Computed values

HSE06 on r2SCAN+rVV10 geometries run on a free-standing (001) film of 8 cation layers cut from monoclinic (P21/c) Hf0.5Zr0.5O2, Hf and Zr in alternate planes, bare (remark: not checked against measurements; the k-mesh can miss a band edge) finished: electron affinity (from the bulk band edge, face with the higher vacuum level) = 3.05 eV, electron affinity (from the bulk band edge, face with the lower vacuum level) = 2.88 eV
HSE06 on r2SCAN+rVV10 geometries run on free-standing (100) slab of polar orthorhombic (Pca21) ZrO₂ with 4 cation layers, bulk P ∥ c, clean slab (remark: not checked against measurements; it may have no barrier to the lower form; only metastable; the k-mesh can miss a band edge) finished: electron affinity (from the bulk band edge, face with the higher vacuum level) = 3.34 eV, electron affinity (from the bulk band edge, face with the lower vacuum level) = 2.96 eV
one-shot HSE06 on r2SCAN+rVV10 orbitals and geometries run on unsupported ultrathin film of alpha-phase Al₂O₃ (corundum, R-3c) consisting of 8 cation layers parallel to (0001), 1 oxygen per 20 Å² of each face exchanged for 2 chlorine apiece, indices for lattice parameters 4.8, 4.8 and 13.0 Å (remark: not checked against measurements; the k-mesh can miss a band edge) finished: electron affinity (from the bulk band edge, mean of both faces) = 2.72 eV
r2SCAN+rVV10 run on polar o-HfO₂ (100) (bulk Pmn2_1, free-standing slab, 7 cation layers), Miller indices referred to a 3.4 × 5.1 × 3.8 Å cell, clean surface (remark: not checked against measurements; it may have no barrier to the lower form; only metastable; the k-mesh can miss a band edge) finished: electron affinity (from the bulk band edge, mean of both faces) = 1.45 eV
r2SCAN+rVV10 run on free-standing (01-11) film of 6 cation layers cut from hexagonal (P-3m1) La2O3, indexed on a 3.9 × 3.9 × 6.1 Å cell, 2×1 cell, with 1 × (O replaced by 2 F) on each face per 55 Å² cell (remark: not checked against measurements; the k-mesh can miss a band edge) finished: electron affinity (from the bulk band edge, mean of both faces) = 1.69 eV
one-shot HSE06 on r2SCAN+rVV10 orbitals and geometries run on freestanding (10-10)-oriented film of wurtzite ZnO (P63mc, 6 cation layers thick), pristine surface, (2×1) cell (remark: not checked against measurements; the k-mesh can miss a band edge) finished: electron affinity (from the bulk band edge, mean of both faces) = 4.74 eV
one-shot HSE06 on r2SCAN+rVV10 orbitals and geometries run on freestanding (11-20)-oriented film of wurtzite GaN (P63mc, 10 cation layers thick), each surface carrying 3 added H₂O per 29 Å² (remark: not checked against measurements; some molecules are loosely bound and turn easily; sensitive to the arrangement of H; the k-mesh can miss a band edge) finished: electron affinity (from the bulk band edge, face with the higher vacuum level) = 3.27 eV, electron affinity (from the bulk band edge, face with the lower vacuum level) = 3.16 eV
one-shot HSE06 on r2SCAN+rVV10 orbitals and geometries run on a free-standing (100) film of 6 cation layers cut from cubic (fluorite, Fm-3m) CeO2, with 4 H2O taken up on each face per 29 Å² cell (remark: not checked against measurements; some molecules are loosely bound and turn easily; sensitive to the arrangement of H; one-shot gaps come out too wide in this compound; the k-mesh can miss a band edge) finished: electron affinity (mean of both faces) = 3.37 eV, theoretical band gap (counting any surface states) = 4.53 eV
one-shot HSE06 on r2SCAN+rVV10 orbitals and geometries run on freestanding (11-20)-oriented film of wurtzite AlN (P63mc, 10 cation layers thick), each surface carrying 1 added NH₃ per 27 Å² (remark: not checked against measurements; sensitive to the arrangement of H; the k-mesh can miss a band edge) finished: electron affinity (from the bulk band edge, mean of both faces) = 0.91 eV
one-shot HSE06 on r2SCAN+rVV10 orbitals and geometries run on free-standing α-PbO₂-type (Pbcn) SnO₂(110) slab with 5 cation layers, Miller indices referred to a 4.7 × 5.7 × 5.2 Å cell, clean surface (remark: not checked against measurements; a one-shot gap may be too wide; the k-mesh can miss a band edge) finished: electron affinity (from the bulk band edge, mean of both faces) = 5.60 eV
r2SCAN+rVV10 run on isolated MgO(210) slab of 5 cation planes built from the B1 (Fm-3m) phase, nothing adsorbed on either face (remark: not checked against measurements; the k-mesh can miss a band edge) finished: electron affinity (from the bulk band edge, mean of both faces) = -0.40 eV